## alamosite (lead(II) metasilicate)
r2SCAN+D3 results
E_f: -2.39 eV/atom
measured: formation enthalpy -1146 kJ/mol (monoclinic)

## daubréelite (iron thiochromite)
vdW-DF3-opt2 results
E_f: -0.68 eV/atom
measured: formation enthalpy -566.8 kJ/mol (daubreelite, 298.15 K)